DFT results

| crystal | symmetry | theory | result |
|---|---|---|---|
| MoW2Ti2ScC6 | R3m | r2SCAN | calculated E_g 0.00 eV |
| VWO4 | Pc | r2SCAN+U | mass density 6.72 g/cm^3; signed distance to the hull of all other phases (positive above) 77 meV/atom |
| intermetallic Ru8Ga4Sn9 | C2/c | r2SCAN | cell volume per atom 17.6 A^3/atom |
| cesium magnesium aluminum telluride (CsMg6Al5Te14) | P1 | HSE06 | calculated E_g 2.97 eV |
| magnesium aluminum titanium nitride (MgAl4Ti5N10) | P3m1 | r2SCAN | cell volume per atom 10.1 A^3/atom |
| InGe2As | Pmn21 | r2SCAN+rVV10 | calculated E_g 0.07 eV |
| ZnCdGe2As4 | I-4 | strained cells' stresses (r2SCAN) | longitudinal modulus M passed to AMSET 114 GPa |
| HfTe2O6 | P21/c | a fit to the RPA's screening (on r2SCAN's bands) | screening wave vector 1.27 Å⁻¹ |